KSnFI2 in P21/m, +1.5% equibiaxial strain in (001)
functional: r2SCAN+D3(BJ)
calculated smallest direct gap: 2.867 eV

PbCd3TeSSe2 in Cm, keeping the PbZn3TeSSe2 lattice
functional: HLE17
remark: doubtful: a control may not isolate what it is meant to, or may not be quite as described
calculated smallest direct gap: 2.286 eV

MoN2 in P63/mmc, at a pressure of 7.5 GPa
functional: DD-RSH-CAM
calculated smallest direct gap: 1.532 eV

ordered In0.8Ga0.2P0.2As0.8 in Imm2
functional: HISS
calculated smallest direct gap: 1.057 eV
harmonic mean of the directional hole effective masses: 0.142 m_0